ZrPt5P (P4/mmm, no. 123) by DFT-r2SCAN -> density of states at the Fermi level with spin-orbit coupling 0.41 per eV per atom, atomisation energy per atom including spin-orbit effects 5.76 eV atom⁻¹
Au4AlP10 (R3m) by DFT-r2SCAN -> density of states at the Fermi level with spin-orbit coupling 0.22 per eV per atom
Hf4NbIn3 (P4/mmm, no. 123) by DFT-r2SCAN -> density of states at the Fermi level with spin-orbit coupling 0.58 per eV per atom
Cs6PtCl2 (Pnnm, no. 58) by r²SCAN+rVV10 -> density of states at the Fermi level with spin-orbit coupling 0.14 per eV per atom